[HSE06] Cu2MgSnTe4 [I-4, No. 82]: calculated band gap = 0.71 eV
[r²SCAN] K2AsS3 [C2/m, No. 12]: calculated band gap = 2.30 eV
[HSE06] benitoite-type BaZrSi3O9: calculated band gap = 6.52 eV
[HSE06] stannite Cu2ZnSiS4 [I-42m]: calculated band gap = 2.55 eV; vs experiment: Cu2ZnSiS4 (orthorhombic, wurtzite-derived, Pmn21): band gap 3.25 eV